Computed values

1. cubic H6KMnNa (No. 216): r²SCAN (remark: doubtful: the cell and its end members may not have kept one structure) energy of mixing from K2MnH6 and Na2MnH6 in the Fm-3m structure 16.80 meV/atom